DFT results

According to r²SCAN+rVV10, GaN (wurtzite), Li content 16.7% and Ta content 16.7% of cation sites (fully relaxed Ga32Li8Ta8N48 supercell, one special quasi-random structure) has an average Born effective charge of Ga perpendicular to the c axis of 2.75 e, an average Born effective charge of Ga, ∥ c of 2.90 e, an average Born effective charge of Li perpendicular to the c axis of 0.97 e, an average Born effective charge of Li, ∥ c of 1.01 e, an average Born effective charge of Ta perpendicular to the c axis of 4.04 e and an average Born effective charge of Ta, ∥ c of 4.83 e.